First-principles data

| crystal | case | functional | remark | Et − Ev (+6/+5), a-In2O3 [eV] |
|---|---|---|---|---|
| O vacancy with 2 neighboring O replaced by 2 N, near the a-HfO2/a-In2O3 interface | 0.6 Å into the amorphous In2O3 from interface 1 | HSE | one site in one model; a metastable level; the glass itself may hold the carrier; includes a wider rearrangement of the stack; an unsure charge correction; this method missed its lab check | 1.83 |